Computed values

formula	symmetry	system	method	remark	result
o-hafnium oxide	Pca21	zirconium incorporated on the hafnium sublattice next to carbon incorporated on the oxygen sublattice, charge -1, spin 1/2, on the O site with 4 Hf at a mean 2.18 Å, about C1 symmetry, nucleus: Hf with 7 O at 2.04 to 2.25 Å, 4.22 Å from the atom with the most spin	DD-PBE0 on HSE06 geometries	this charge is never the stable one; the electron may be partly the host's own	spin density integrated over the atom's Voronoi cell 0.004 electrons
beta-Ga2O3	C2/m	Li on Ga's site next to Ti on Ga's site, charge +1, spin 1, on the Ga site with 4 O at a mean 1.84 Å and the Ga site with 6 O at a mean 2.00 Å, about C1 symmetry, nucleus: Ga with 4 O at 1.82 to 1.89 Å, 1.89 Å from the atom with the most spin	DD-PBE0 on HSE06 geometries	-	spin density integrated over the atom's Voronoi cell -0.006 electrons
alpha-Al2O3	R-3c	F on O's site next to Zr on Al's site, charge +1, spin 1/2, about C1 symmetry, nucleus: F with 2 Al at 1.79 to 1.98 Å and 1 Zr at 2.12 Å, part of the defect, 2.12 Å from the atom with the most spin	PBEsol on HSE06 geometries	-	spin density integrated over the atom's Voronoi cell 0.083 electrons
ZrSiO4	I41/amd	La on Zr's site next to La on Zr's site, charge -1, spin 1/2, about Cs symmetry, nucleus: La with 8 O at 2.27 to 2.49 Å, part of the defect, 2.39 Å from the atom with the most spin	hybrid DFT (HSE06)	-	spin density integrated over the atom's Voronoi cell 0.006 electrons; l = 0 projected spin population in the atom's PAW sphere 0.001 electrons; p-projected spin magnetization within the atom's PAW sphere 0.014 electrons; d contribution to the site's PAW-sphere spin magnetisation -0.008 electrons
HfZrO4 (HZO)	Pc	tungsten incorporated on the hafnium sublattice next to lanthanum incorporated on the hafnium sublattice, polar orthorhombic phase, Hf and Zr in alternate (001) planes, charge -2, spin 3/2, about C1 symmetry, nucleus: Hf with 7 O at 2.03 to 2.28 Å, 3.78 Å from the atom with the most spin	DD-PBE0 on HSE06 geometries	-	spin density integrated over the atom's Voronoi cell 0.009 electrons
hexagonal La2O3	P-3m1	Hf on La's site next to a vacancy of La, charge -1, spin 1/2, about C1 symmetry, nucleus: La with 7 O at 2.32 to 2.89 Å, 2.65 Å from the atom with the most spin	DD-PBE0 on HSE06 geometries	this charge is never the stable one; not fully relaxed	spin density integrated over the atom's Voronoi cell -0.003 electrons
zinc blende indium phosphide	-	oxygen incorporated on the phosphorus sublattice next to nitrogen incorporated on the phosphorus sublattice, charge 0, spin 1/2, about Cs symmetry, nucleus: P with 4 In at 2.55 to 2.63 Å, 2.63 Å from the atom with the most spin, mean of 2 alike	hybrid DFT (HSE06)	-	spin density integrated over the atom's Voronoi cell 0.071 electrons; l = 0 projected spin population in the atom's PAW sphere 0.009 electrons; p-projected spin magnetization within the atom's PAW sphere 0.032 electrons; d contribution to the site's PAW-sphere spin magnetisation 0.001 electrons
silicon-I	-	interstitial cobalt next to substitutional zinc, charge 0, spin 1/2, about Cs symmetry, nucleus: Si with 4 Si at 2.36 to 2.39 Å and 1 Co at 2.81 Å, 2.81 Å from the atom with the most spin, mean of 2 alike	PBEsol on HSE06 geometries	the ground state is unsure; may be spin-contaminated	spin density integrated over the atom's Voronoi cell 0.002 electrons
diamond-cubic germanium	Fd-3m	interstitial hydrogen next to substitutional carbon, at the measured lattice, charge 0, spin 1/2, about C3v symmetry, nucleus: Ge with 4 Ge at 2.44 to 2.45 Å, 5.98 Å from the atom with the most spin, mean of 3 alike	hybrid DFT (HSE06)	-	spin density integrated over the atom's Voronoi cell 0.022 electrons; l = 0 projected spin population in the atom's PAW sphere 0.003 electrons; p-projected spin magnetization within the atom's PAW sphere 0.011 electrons
rutile tin dioxide	-	silver incorporated on the tin sublattice, charge 0, spin 1/2, about C2h symmetry, nucleus: Sn with 6 O at 2.02 to 2.07 Å, 3.74 Å from the atom with the most spin, mean of 2 alike	hybrid DFT (HSE06)	-	spin density integrated over the atom's Voronoi cell 0.000 electrons; l = 0 projected spin population in the atom's PAW sphere -0.002 electrons; d contribution to the site's PAW-sphere spin magnetisation 0.003 electrons; f-projected spin magnetization within the atom's PAW sphere 0.001 electrons
zinc-blende GaAs	F-43m	Ga on As's site next to N on As's site, charge -1, spin 1/2, about C1 symmetry, nucleus: Ga with 4 Ga at 2.38 to 2.50 Å, part of the defect and with the most spin	PBEsol on HSE06 geometries	-	spin density integrated over the atom's Voronoi cell 0.196 electrons
4H-silicon carbide	P63mc	vanadium incorporated on the silicon sublattice next to phosphorus incorporated on the silicon sublattice, 4H polytype, charge 0, spin 1, on the quasi-cubic site of Si and the quasi-cubic site of Si, about C1 symmetry, nucleus: P with 4 C at 1.76 to 1.83 Å, part of the defect, 3.11 Å from the atom with the most spin	r2SCAN on HSE06 geometries	-	spin density integrated over the atom's Voronoi cell 0.015 electrons
α-quartz silica	P3221	sulfur incorporated on the oxygen sublattice next to aluminum incorporated on the silicon sublattice, charge +2, spin 1/2, about C1 symmetry, nucleus: Al with 4 O at 1.66 to 1.92 Å and 1 Si at 2.62 Å, part of the defect, 3.57 Å from the atom with the most spin	PBEsol on HSE06 geometries	-	spin density integrated over the atom's Voronoi cell 0.001 electrons
zinc-blende GaP	F-43m	Si on Ga's site next to a vacancy of P, charge +1, spin 1/2, about Cs symmetry, nucleus: P with 1 Si at 2.29 Å and 3 Ga at 2.39 Å, 2.29 Å from the atom with the most spin, mean of 2 alike	DD-PBE0 on HSE06 geometries	this charge is never the stable one	spin density integrated over the atom's Voronoi cell 0.049 electrons
wurtzite aluminum nitride	P63mc	oxygen incorporated on the nitrogen sublattice next to hafnium incorporated on the aluminum sublattice, charge -1, spin 1/2, about Cs symmetry, nucleus: Al with 4 N at 1.86 to 1.90 Å, 3.32 Å from the atom with the most spin, mean of 2 alike	DD-PBE0 on HSE06 geometries	-	spin density integrated over the atom's Voronoi cell 0.007 electrons
beta-silicon nitride	-	oxygen incorporated on the nitrogen sublattice next to hafnium incorporated on the silicon sublattice, charge 0, spin 1/2, on the N site with 3 Si at a mean 1.73 Å, about Cs symmetry, nucleus: Si with 4 N at 1.68 to 1.76 Å, 2.95 Å from the atom with the most spin, mean of 2 alike	r2SCAN on HSE06 geometries	this charge is never the stable one	spin density integrated over the atom's Voronoi cell 0.073 electrons